Calculated properties

ordered W0.5Mo0.5Te2 [Cm]
functional: PBE+D3(BJ)
lattice constant a: 13.88 Å
lattice constant b: 3.509 Å
lattice constant c: 6.078 Å
density: 8.965 g/cm³
mean distance to the nearest neighbour: 2.718 Å
β of the conventional cell: 98.41 °

TiNbRu4Al2 [R-3m], Mo_Nb, 1 in 4
functional: r²SCAN
lattice constant a: 4.311 Å
lattice constant c: 21.10 Å
mean distance from the doped site to its 8 nearest neighbours: 2.614 Å
change in volume per atom: -0.433 %